{"formula": "Fe6BSi2", "sg": "P31m", "case": "neutral Fe vacancy (VFe) (14-fold site), 27-atom cell", "xc": "r2SCAN", "maximum host-atom displacement Δr_max [Å]": 0.098}
{"formula": "RbCsO2Cl(010) surface", "sg": "Cm", "case": "9.7 Å film", "xc": "mBEEF", "near-Fermi-level density of states (DOS, window half-width ≈ 0.2 eV) [states/eV per atom]": 1.405}
{"formula": "Rh2CaGe2(100) surface", "sg": "I4/mmm", "case": "8.2 Å film", "xc": "r2SCAN", "WF [eV]": 4.2}
{"formula": "Mg2BaAs2O8", "sg": "R-3", "case": "W dopant on an As site (WAs), 1 in 8", "xc": "r2SCAN+D3(BJ)-ATM", "remark": "doubtful: differences from other cells or methods may come from unequal k-meshes, smearings or other settings", "maximum atom-resolved spin moment [μB]": 0.411}
{"formula": "CdNaAs(001) surface", "sg": "Pnma", "case": "8.0 Å film", "xc": "r2SCAN+rVV10+SOC", "remark": "doubtful: it includes the strain energy of another functional's geometry", "surface energy σ [J m⁻²]": 0.6}
{"formula": "ZnCd2MgTe4", "sg": "Pmm2", "case": "Be dopant on a Mg site (BeMg), 1 in 4", "xc": "BEEF-vdW", "remark": "doubtful: it includes the strain energy of another functional's geometry", "substitution energy E_sub [eV]": 1.4}
{"formula": "AuAgFr2Cl6", "sg": "I4/mmm", "case": "neutral Cl vacancy (VCl) (next to 1 Ag), 30-atom cell", "xc": "PBEsol", "remark": "doubtful", "total spin magnetic moment of the cell [μB]": 0.098, "maximum atom-resolved spin moment [μB]": 0.034}
{"formula": "Ni2MnSc3", "sg": "P4/mmm", "xc": "MACE-MPA-0 (machine-learned potential)", "remark": "without LO-TO splitting", "highest phonon wavenumber at q = 0 (without LO–TO splitting) [cm-1]": 198}
{"formula": "Co2NiSe4(010) surface", "sg": "C2/m", "case": "7.1 Å film", "xc": "PET-OMat-S (machine-learned potential)", "surface energy σ [J m⁻²]": 0.6}
{"formula": "Al4CuCo", "sg": "P3m1", "case": "neutral Co vacancy (VCo), 24-atom cell", "xc": "LDA", "near-Fermi-level density of states (DOS, window half-width ≈ 0.4 eV) [states/eV per atom]": 0.466, "total spin magnetic moment of the cell [μB]": 0.001, "maximum atom-resolved spin moment [μB]": 0.000}
{"formula": "Cd2Cu2Ba2S5", "sg": "C2/m", "case": "Ag dopant on a Cu site (AgCu), 1 in 6", "xc": "r2SCAN", "substitution energy E_sub [eV]": 0.1}
{"formula": "Cu2Ni(0001) surface", "sg": "P-3m1", "case": "18.4 Å film", "xc": "HSE06", "WF [eV]": 4.7}
{"formula": "Al4Ir5Mo", "sg": "P4/mmm", "case": "neutral Al-on-Mo antisite (AlMo), 40-atom cell", "xc": "r2SCAN+SOC", "near-Fermi-level density of states (DOS, window half-width ≈ 0.4 eV) [states/eV per atom]": 0.273}
{"formula": "Al3Ga3In2P8", "sg": "Pm", "case": "Zn dopant on an In site (ZnIn) (site 1 of 2), 1 in 4", "xc": "r2SCAN+SOC", "remark": "doubtful: it includes the strain energy of another functional's geometry", "substitution energy E_sub [eV]": 0.7}
{"formula": "Y4PtIn3", "sg": "P4/mmm", "case": "Pd substituting for Pt, 1 in 4", "xc": "PBEsol", "substitution energy E_sub [eV]": 0.6}
{"formula": "ordered Cd0.25Zn0.75O", "sg": "I-42m", "case": "Ga dopant on a Cd site (GaCd), 1 in 4", "xc": "MACE-MPA-0 (machine-learned potential)", "substitution energy E_sub [eV]": -1.5}